First-principles data

Task: estimate the r²SCAN result for MoAlB4 (space group P-3m1).
Answer: E_form -0.16 eV/atom